First-principles data

When outward diffusion of C at the Al-terminated θ-CuAl2(001) surface (1.4 C atoms/nm², from its most stable site 2.15 to 4.3 Å deep to that up to 2.15 Å deep) is calculated with RPBE + harmonic transition-state theory on rescaled rev-vdW-DF2 geometries and vibrations (remark: not checked against measurements), the log₁₀(k/s⁻¹) at 200 °C is 7.4, the log₁₀(k/s⁻¹) at 300 °C is 8.4 and the log₁₀(k/s⁻¹) at 400 °C is 9.1.
When atomic Ru adsorbed on Al-terminated RuAl(100) precovered with 5.6 CH3 per nm² (1.07 nm² cell) is calculated with RPBE//rev-vdW-DF2 (remark: the same calculation in rev-vdW-DF2 missed its lab check on clean surfaces), the formation energy relative to the Ru bulk phase is 1.14 eV and the E_ads − E_ads(clean surface), positive if weaker is 0.03 eV.